DFT results

formula; theory; E − E_initial [eV]
Si: silicon with 1 C and 3 O added, and 1 Si removed, structure 8a5038; PBEsol; -0.36
Ru: the Ru(0001) surface with 2 Cl and 1 Cu added, and 1 Ru removed, structure 3ee14e; r2SCAN; -0.36
GaN: the GaN(10−10) surface with 4 Mg added and 3 Ga removed, structure 040ab9; PBEsol; -1.21
MoTe2 monolayer with 1 Mo removed and 1 N, 1 O and 1 H added (configuration 897146); PBEsol; 0.03
SiO2: α-quartz with 3 O added, in charge state −2, structure 596c86; r2SCAN; -1.08
Al2O3: α-Al2O3 with 4 N added and 2 O removed, in charge state −2, structure 7f8c77; PBEsol; 1.32
AlN: AlN with 1 C, 2 Sc and 1 H added, and 2 Al and 1 N removed, in charge state +1, structure 7bda07; PBEsol; -0.42
ZrO2: monoclinic ZrO2 with 2 H added, structure 4b0c4e; PBEsol; -1.37
In2O3: In2O3 with 1 Al, 1 N and 2 H added, and 1 In removed, in charge state −1, structure 4780b6; PBEsol; -4.22
HfO2: monoclinic HfO2 with 1 Ag, 1 C, 1 O and 1 H added, in charge state +2, structure 9c5c06; r2SCAN; -0.15
WS2: monolayer WS2 with 1 O and 2 H added, and 2 W removed, structure 2048aa; PBEsol; -0.12
Cu: the Cu(111) surface with 1 O and 1 Si added, structure 1ed6ea; PBEsol; -0.02
MoS2: monolayer MoS2 with 2 Ni and 1 Re added, and 1 Mo and 1 S removed, structure 6a08ad; r2SCAN; 0.23
MgO: MgO with 1 C, 1 O and 3 H added, and 1 Mg removed, in charge state +1, structure 0568ec; PBEsol; 2.62
TiN: the TiN(001) surface with 1 Cl, 1 O and 1 H added, and 1 Ti removed, structure b90c6d; PBEsol; 0.69
SiC: 4H-SiC with 3 H added and 1 Si removed, in charge state +1, structure d53a2e; PBEsol; -1.14
InP: InP with 2 C and 2 O added, and 1 In and 1 P removed, in charge state −2, structure 3e066d; PBEsol; -1.72
BN: monolayer hexagonal BN with 2 B and 2 O added, and 1 N removed, structure e3e669; PBEsol; -0.34